Computed values

PtHfS4 in R-3m was studied in G₀W₀@r²SCAN (with r²SCAN's spin-orbit coupling added), where its computed lowest direct G₀W₀ quasiparticle gap including SOC equals 2.43 eV and its smallest vertical gap minus band gap by single-shot GW including spin-orbit effects equals 0.60 eV.
LaRuOsB2 in F222 was studied in r²SCAN, with independent particles, where its extinction coefficient k of the film at 365 nm equals 2.52 and its film refractive index at 365 nm equals 3.07.
La7Mg2N8 in P-3m1 was studied in r²SCAN, with independent particles, where its extinction coefficient k of the film at 193 nm equals 1.36 and its film refractive index at 193 nm equals 2.27.
Within Boltzmann equation in PET-MAD, on a structure that the potential relaxed and DFT didn't, CsAlTiSiO6 in I41/a (temperature: 300) is found to have a relative coherence contribution to the lattice thermal conductivity at 300 K (BTE, machine-learned potential) of 73.23 %, a proportion of heat-carrying phonon scattering due to 4-phonon interactions at 300 K (Peierls-Boltzmann equation, machine-learning force field) of 20.4 %, a κ-weighted median phonon MFP (MLIP, BTE, 300 K) of 0.9 nm, a phonon thermal conductivity along a at 300 K from the BTE with MLIP force constants of 1.09 W/(m K), a bb component of the lattice thermal conductivity tensor at 300 K (BTE with MLIP force constants) of 1.09 W/(m K) and a c-axis κ_lat at 300 K from Boltzmann transport with a machine-learned force field of 1.12 W/(m K).
The (312) face of Li2BeSnTe4 in I-4 was studied in r²SCAN+rVV10, where its E_surf equals 0.49 J m-2.
Within DFT-r2SCAN, the (100) face of Fe3Ni in Pm-3n is found to have an E_vac − EF of 4.29 eV.
The (111) face of Si16C15N in I-43m was studied in DFT-r2SCAN, where its E_surf equals 3.63 J m-2.
GaTiS2 in P63/mmc was studied in DFT-r2SCAN, where its net spin moment equals 0.00 Bohr magnetons per atom.
Within Meep, on r²SCAN with the gap of HSE06, Ba2PtO3 in Immm (gap: HSE06, wavelength: 193, period: 100, width: 30, height: 150) is found to have an extinction ratio of the wire grid at 193 nm of 37.8 dB and a transmittance of the wire-grid polariser at a wavelength of 193 nm of 27 %.
Within DFT-r2SCAN, the (103) face of Ta2Nb6O in I4/mmm is found to have an E_surf of 2.42 J m-2.
Within DFT-r2SCAN, K2Na2LiIn5O10 in R-3m is found to have a shear modulus μ of 56 GPa and a modulus of elasticity of 142 GPa.
Within time-dependent r²SCAN, Co11Si28 in R-3m is found to have a TDDFT principal electron energy-loss peak position of 20.3 eV.
Within DFT-r2SCAN, Li2SrPbV2O8 in Pc is found to have a clamped-ion permittivity ε∞ computed with the r2SCAN functional of 3.65.
MnAlF6 in P-1 (temperature: 300) was studied in Boltzmann equation in PET-OMat, on a structure that the potential relaxed and DFT didn't, where its relative coherence contribution to the lattice thermal conductivity at 300 K (BTE, machine-learned potential) equals 6.41 %, its proportion of heat-carrying phonon scattering due to 4-phonon interactions at 300 K (Peierls-Boltzmann equation, machine-learning force field) equals 8.7 %, its κ-weighted median phonon MFP (MLIP, BTE, 300 K) equals 13.4 nm, its phonon thermal conductivity along a at 300 K from the BTE with MLIP force constants equals 6.75 W/(m K), its bb component of the lattice thermal conductivity tensor at 300 K (BTE with MLIP force constants) equals 7.90 W/(m K) and its c-axis κ_lat at 300 K from Boltzmann transport with a machine-learned force field equals 5.98 W/(m K).
Within DFT-HSE06, LiCuF4 in I4/mcm is found to have a computed min. direct gap of 3.72 eV.
ReGa2Sn in P42/mnm was studied in r²SCAN+rVV10, where its net spin moment equals 0.00 Bohr magnetons per atom.
Within r²SCAN+U, spinel CoRh2O4 is found to have a crystallographic density Dx of 7.04 g/cm3 and an E_hull (compound itself excluded from the hull) of -44 meV per atom.
Within DFT-r2SCAN, Lu4CON2 in R-3m is found to have a formation energy from the elements of -1.98 eV per atom.
A15 Ta3Sn was studied in r²SCAN+rVV10, where its formation energy from the elements equals -0.10 eV per atom.
K3Na3Sc2In4O12 in C2/m was studied in AMSET (on r²SCAN's bands), where its μn (photodiode) equals 103.1 cm2/V·s and its hole drift mobility in the photodiode equals 10.5 cm2/V·s.
Y2Re3In in R-3m was studied in revTPSS, where its crystallographic density Dx equals 12.27 g/cm3 and its electronic DOS g(EF) equals 0.64 per eV per atom.
The (11-20) face of BeTe in P63mc was studied in DFT-r2SCAN, where its ionization energy equals 5.62 eV.
Ta2Nb2V7Ge in R-3m was studied in DFT-r2SCAN, where its electron-phonon resistivity at 300 K equals 163.3 μΩ·cm.
TlSbSe2 in P21/c (temperature: 300) was studied in Boltzmann equation in r²SCAN+rVV10, where its mean phonon thermal conductivity κph at 300 K calculated using r2SCAN with van der Waals corrections equals 0.43 W/(m K), its r2SCAN BTE phonon thermal conductivity κph in the direction of poorest heat conduction at 300 K equals 0.31 W/(m K), its ratio of κL in the most conductive direction to that in the least conductive at 300 K (Boltzmann transport, r²SCAN) equals 1.89, its mean relative phonon linewidth at 300 K (BTE, r2SCAN) equals 5.51 % and its fraction of the phonon thermal conductivity carried by interband tunneling at 300 K (r2SCAN BTE) equals 28.79 %.
CuBSe2 in Pna21 was studied in DFT-r2SCAN, where its net spin moment equals 0.00 Bohr magnetons per atom.
Within an index that was given by hand, L10 MnIr in P4/mmm (gap: HSE06) (remark: with an index that was given by hand) is found to have a best focus (BF) difference between two pitches on the photomask of 6.9 nm, a film thickness required to reach an optical density of 3 at 193 nm of 40 nm, an image contrast of the mask's dense lines of 93.1 %, a film refractive index at 193 nm of 1.92 and an extinction coefficient k of the film at 193 nm of 2.62.
Within DFT-r2SCAN, Li2CuAs in F-43m is found to have a compression modulus of 68 GPa.
PbBi6O12 in P-1 was studied in DFT-r2SCAN, where its shear modulus μ equals 27 GPa and its modulus of elasticity equals 74 GPa.
Within DFT-r2SCAN, Ti2Tc2C3 in C2/m is found to have a computed band gap Eg of 0.00 eV.
Within DFT-r2SCAN, the (11-21) face of InSnTaO6 in P321 is found to have an E_surf of 1.22 J m-2.
Within DFT-r2SCAN, the (0001) surface of La3MgSb5 in P63/mcm is found to have an E_vac − EF of 4.03 eV.
Within r²SCANh, of the electrons alone, at long wavelengths, Cs2Au2CdP2 in C2/m is found to have a birefringence of 0.492 and a RI of 2.178.